crystal, symmetry, system, method, calculated E_gap [eV], experimental value
wurtzite BeO, P63mc, +1.8% shear strain between [0001] and [1-100], HSE, 9.5, unstrained BeO (P63mc): band gap 10.4 eV
monoclinic cobalt germanide Co₅Ge, No. 10, -, AM05, 0.0, -
tetragonal scandium oxide Sc₂O₃, No. 114, -, HSE, 5.8, "Sc2O3 (bixbyite, Ia-3): band gap 6.3 eV"
tetragonal barium strontium aluminum oxide BaSr₂AlO, No. 123, on the lattice of BaSr2InO, HSE, 0.0, -
tetragonal calcium platinum nitride CaPtN, No. 123, -, GGA-PBEsol, 0.0, -
rhombohedral In₅N₂AsSb₂, No. 160, -, HISS, 0.0, -
monoclinic lithium silver tin oxide Li₃AgSn₂O₆, No. 4, -, WC, 0.4, -
orthorhombic Mg₂Cd₃S₄Se, No. 44, -, HSEsol, 2.5, -